According to LAK on r²SCAN geometries, AlSb (F-43m) with S on 1.56% of the Sb sites (2.7×10²⁰ cm⁻³) (periodic array of neutral dopants, at the undoped r2SCAN+rVV10 lattice, no spin-orbit coupling) (remark: not checked against measurements; its carriers are neither clearly free nor bound) has an energy of the conduction valley at L relative to the band edge (undoped host) of 0.216 eV and an energy of the conduction valley at Γ relative to the band edge (undoped host) of 0.706 eV.
According to PBEsol ΔSCF on r²SCAN+rVV10 geometries, an O atom (bonded to P, and to Cu of the surface) of intact adsorbed PO(OMe)3 on Cu(111) (clean surface) (areal coverage of 1.14 per square nanometer) (remark: its lab check passed, but had no case like this) has a core-level O 1s binding energy (from the Fermi level, calibrated to one measured line) of 531.93 eV.
According to RPBE on r²SCAN geometries, Ag on Zr's site in amorphous Ni50Zr50 (mean over sites) (remark: not checked against measurements; a learned potential made the glass; only 2 sites gave a value) has a substitution energy (against bulk Ag and bulk Zr) of 0.48 eV.
At the HSE06 on r²SCAN geometries level, an O atom (bonded to 1 In, 1 Ga and 2 Zn; 3.85 Å from the defect) at two interstitial H from a split H2 (charge 0; as one H on metal and a hydroxyl; the metals nearest to either H are Zn at 1.7 Å, Zn at 1.8 Å, Zn at 2.2 Å, In at 2.6 Å and In at 2.8 Å) in amorphous indium gallium zinc oxide with an atomic ratio of In:Ga:Zn = 2:1:3 (remark: such values missed their lab check; a learned potential made the glass) shows a quadrupole coupling C_Q of ¹⁷O of -3.37 MHz.
According to DFT (PBEsol), a Mn monomer on Rh(111) has a distance to the nearest Rh atom (at the easiest hop's saddle) of 2.37 Å, a height above the clean surface's outermost atom (at the easiest hop's saddle) of 1.91 Å, a Bader charge (at the easiest hop's saddle) of 0.63 e and a magnitude of its Hirshfeld spin moment (at the easiest hop's saddle) of 4.23 μB.
According to hybrid DFT (HSE06), an N dangling bond (backed by two Si) with added OH near the interface of Si4O5N2 on Si(001) (4.5 Å into the a-Si4O5N2 from interface 2) (remark: one site in one model; shallow levels aren't counted; a lower structure may be missing) has a stable charge across the gap of Si of 0.00 e.
According to DFT (r2SCAN), a Zn atom (bonded to 4 O; 3.82 Å from the defect) at an O vacancy with one H 2.5 Å away (charge -1; as H on metal; the missing O was bonded to 1 In and 3 Zn; the metals nearest to the vacant site are In at 1.6 Å, Zn at 1.8 Å, Zn at 1.8 Å, Zn at 2.1 Å and In at 3.4 Å) in amorphous indium-zinc oxide (1:2 In:Zn) (remark: not checked against measurements; a learned potential made the glass; it may ionize in a larger cell; metals trap two of the electrons, and in HSE06 such forms are almost never as stable as charge +1; without the cell's charged background, about 0.2 eV higher per unit of positive charge; with the core hole its sign may differ) has an initial-state Zn 1s binding-energy shift (relative to its element's mean in the defect-free film) of 0.15 eV and an initial-state Zn 1s binding-energy shift (relative to the same atom without the defect) of 0.15 eV.
According to ωB97X-D3(BJ), gaseous TeMe(NHtBu)⁻ (doublet, anion of: (tert-butylamido)(methyl)tellurium) has a Te-C distance (center to ligand) of 2.142 Å, a Te-N distance of 2.667 Å and a C-Te-N angle of 79 degrees.